First-principles data

Q: What does PET-MAD-S 1.6 (machine-learned potential) give for Ga5N4Sb [R3m]?
A: The compression modulus is 98 GPa.

Task: estimate the r2SCAN meta-GGA result for NbRu5Al4 [P4/mmm].
Answer: compression modulus 224 GPa

Task: estimate the DFT (PBEsol) result for Al.
Answer: compression modulus 83 GPa
Experiment gives it a bulk modulus of 70 GPa.

Q: What does DFT (PBEsol) give for Sr4Cd3Ga [Pmm2]?
A: The compression modulus is 27 GPa.

Task: estimate the MACE-MPA-0 (machine-learned potential) result for ZrAlFe2Ir2Ga2 [P-4m2].
Answer: compression modulus 176 GPa

Task: estimate the PET-OMat-S (machine-learned potential) result for ordered MnSi0.5Ge0.5 [P21].
Answer: compression modulus 110 GPa

Q: What does DFT (PBEsol) give for URuIn5 [P4/mmm] (remark: not the ground state)?
A: The compression modulus is 93 GPa.

Q: What does r2SCAN meta-GGA give for ordered Mg0.5Hg0.25Cd0.25Se [P3m1]?
A: The compression modulus is 50 GPa.

Q: What does Stillinger-Weber (force field) give for ordered Cd0.75Hg0.25Se0.25Te0.75 [P3m1]?
A: The compression modulus is 45 GPa.

Task: estimate the PET-OMat-S (machine-learned potential) result for HfIr7 [Fm-3m].
Answer: compression modulus 298 GPa

Q: What does PET-OMat-S (machine-learned potential) give for Ba4Sr3MgSn4 [Pm]?
A: The compression modulus is 24 GPa.

Q: What does MACE-MPA-0 (machine-learned potential) give for TaWC2 [Imm2]?
A: The compression modulus is 399 GPa.

Q: What does MACE-MPA-0 (machine-learned potential) give for ordered CsAlSe1.5S0.5 [Pm]?
A: The compression modulus is 11 GPa.

Task: estimate the r2SCAN meta-GGA result for Gd2Ni2In [P4/mbm].
Answer: compression modulus 84 GPa

Task: estimate the DFT (PBEsol) result for RaAgSCl [P4/nmm].
Answer: compression modulus 44 GPa

Task: estimate the r2SCAN meta-GGA result for Ni8Cd [I4/mmm].
Answer: compression modulus 186 GPa